Simulation summary

crystal  case  method  remark  result
amorphous Si3N4 with 4.3 F and 4.3 NH per nm²  etch step (*N)SiF3 + HF(g) + HF(g) → *NH + HF(g) + SiF4(g) (HF breaking the last Si-N back bond, with a second HF as the proton's relay; once the site has reacted with 2 HF), at the Si that starts bonded to F at 1.57, F at 1.57, F at 1.58 and N at 1.68 Å, whose 1.68 Å bond breaks, 1.16 nm² cell  r2SCAN+rVV10  one patch of a glass that a learned potential made; one site of one small amorphous model; the reference surface relaxed to a lower form; the surface is metastable, as it has a lower form  ZPE correction to ETS (referenced to the separated reactants) 0.09 eV
organosilicate glass (SiCOH) with two methyl groups to three Si (modelled as Si27C18O45H54)  reaction Si-O + H2S → Si-SH + H-O of one molecule with one Si-O bond, at one 1.62 Å bond picked as typical, with the attacked Si bonded to 3 O and 1 C, and the leaving O to 2 Si at an angle of 150° to the bond  r2SCAN+rVV10  the glass is a bond-switching model; rough, as the saddle's unstable mode wasn't resolved  zero-point correction to ETS, with the free gas and the empty glass as reference 0.12 eV
amorphous Si28B24N54C8H10 cell representing SiBCN with 8 at.% H  reaction Si-C + H2 → Si-H + H-C of one molecule with one Si-C bond, at one 1.77 Å bond picked for a low transition state and for a low product, with the attacked Si bonded to 2 N and 1 C, and the leaving C to 1 B and 2 Si at angles of 110° and 117° to the bond  r2SCAN+rVV10  the glass is a bond-switching model; other bonds change too; this glass's gap and easiest reactions may be those of defects; the attacked bond doesn't fully break  zero-point correction to ETS, with the free gas and the empty glass as reference 0.12 eV; zero-point vibrational energy correction to the reaction energy (isolated molecule and bare glass as reactants) 0.26 eV
hydroxylated α-Al2O3(0001) with 15.3 bridging OH/nm²  reaction O-H* + Ir(acac)3 → O-Ir(acac)2* + Hacac (first ligand exchange), 1.37 nm² simulation cell  r2SCAN+rVV10  a structure isn't fully relaxed; crowded by its periodic images  zero-point correction to ETS, with the separated reactants as the zero of energy -0.05 eV
hydrogenated amorphous silicon carbonitride (SiCN:H) with 39% H (modelled as Si36N22C28H54)  reaction Si-CH3 + HCl → Si-Cl + CH4 of one molecule with one Si-CH3 bond, at one 1.87 Å bond picked for a low transition state, with the attacked Si bonded to 1 N and 3 C, and the leaving C to 3 H and 1 Si at angles of 111°, 111° and 112° to the bond  r2SCAN+rVV10  the glass is a bond-switching model; the highest of 2 saddles; a higher saddle may lie on the way  zero-point correction to ETS, with the free gas and the empty glass as reference -0.01 eV
amorphous ZrO2  reaction Zr-O + NH3 → Zr-NH2 + H-O of one molecule with one Zr-O bond, at one 2.18 Å bond picked for a low product, with the attacked Zr bonded to 6 O, and the leaving O to 4 Zr at angles of 100°, 103° and 106° to the bond  r2SCAN+rVV10  a learned potential made the glass; other bonds change too; the attacked bond doesn't fully break  zero-point correction to ETS, with the free gas and the empty glass as reference -0.01 eV; zero-point vibrational energy correction to the reaction energy (isolated molecule and bare glass as reactants) 0.10 eV
otherwise H-terminated Si(001)-(2×1) with nonrebonded SB steps  reaction SiH2(g) → SiH2* (addition to dangling bonds; the Si atom bridges the two sites) at two neighbouring atoms of a step's edge (bare Si and bare Si), 4.73 nm² simulation cell  r2SCAN+rVV10  a structure isn't fully relaxed  zero-point correction to ETS, with the separated reactants as the zero of energy 0.11 eV; zero-point energy correction to the reaction energy from the separated reactants to the product 0.17 eV
amorphous SiN:H network in which H makes up 20% of the atoms (Si44N62H26 cell)  reaction Si-H + H2O → Si-OH + H2 of one molecule with one Si-H bond, one 1.48 Å bond chosen for a low-energy saddle point, first coordination shell 1 H + 3 N around the attacked Si and 1 Si around the leaving H  r2SCAN+rVV10  the glass is a bond-switching model; other bonds change too  zero-point correction to ETS, with the free gas and the empty glass as reference 0.03 eV